PdTe2 [Fd-3m, No. 227] by r2SCAN -> average energy of the filled Pd d states -4.11 eV